Computed values

At the PBEsol level, monoclinic Au3Co3Sn2 (Pm) (at the lattice parameters of Co3Cu3Sn2) shows a mean NN distance of 2.518 Å and a mean distance between the gold site and the 12 closest atoms of 2.649 Å.
At the r2SCAN level, orthorhombic CoNi (Pmma) (at 10 GPa) shows a mean atomic volume of 10.2 Å³ per atom.
At the r2SCAN+D3(BJ) level, Mo3Se4Te2 (P3m1) (at 1 GPa) shows a mean atomic volume of 22.1 Å³ per atom.
In the lab, unstrained InSe (rhombohedral, R3m) shows a smallest direct gap of 1.35 eV. At the r2SCAN+D3(BJ) level, 3R-indium(II) selenide (under uniaxial strain of -2% in the [1-100] direction) shows a computed minimum direct band gap of 0.948 eV.
According to PBEsol, rhombohedral Al2LaLuO6 (R32) has a m_e* of 1.69 m_0.
According to HSE06, cubic Cl6Cs2CuIr (Fm-3m) has an E_form of -1.21 eV atom⁻¹.
At the HSE06@PBE level, GeSiO4 (C2221) shows a computed bandgap energy of 6.32 eV.
At the LDA level, orthorhombic Ag2PbSnTe4 (Fmm2) (remark: doubtful: it includes the strain energy of another functional's geometry) shows an E_form of -0.04 eV atom⁻¹.
At the rev-vdW-DF2 level, rhombohedral Ge4S7Sb2 (R-3m) shows an E_form of -0.35 eV atom⁻¹.
At the PET-MAD-S 1.6+D3(BJ) (machine-learned potential) level, monoclinic Al4AsBiPSb (Pm) shows a mean atomic volume of 25.6 Å³ per atom.
At the PET-OMAD-S (machine-learned potential) level, trigonal AgF3Li2 (P-3m1) shows a mean atomic volume of 9.9 Å³ per atom.
At the r2SCAN level, Au4Ge (I4/m) shows an E_form of 0.11 eV atom⁻¹.